{"formula": "Ag3CrCl2F6", "sg": "C2/m", "xc": "r2SCAN+U", "electric field gradient (EFG) Vzz at chromium nuclei [×10²¹ V/m²]": -2.38, "quadrupole asymmetry parameter for chromium": 0.14, "unsigned quadrupole coupling constant (QCC) of Cr [MHz]": 8.63, "highest Cr NQR frequency [MHz]": 4.33, "electric field gradient (EFG) Vzz at chlorine nuclei [×10²¹ V/m²]": 12.1, "quadrupole asymmetry parameter for chlorine": 0.84}